DFT results

crystal, system, method, remark, In 1s BE shift (initial state only) vs. mean In BE of the defect-free film [eV], "ΔEB(In 1s, initial state) with respect to the same site in the defect-free cell [eV]"
low-density a-InGaZnO4 (ρ = 5.53 g/cm³), "In atom (bonded to 5 O; 3.92 Å from the defect) at an O vacancy holding one H (charge +1; as H on metal; the missing O was bonded to 3 In and 1 Zn; nearest metals In at 1.8 Å, In at 2.5 Å, In at 2.8 Å, In at 2.9 Å and Zn at 3.0 Å)", DFT (r2SCAN), "not checked against measurements; a learned potential made the glass; without the cell's charged background, about 0.2 eV higher per unit of positive charge; with the core hole its sign may differ", 0.01, -0.12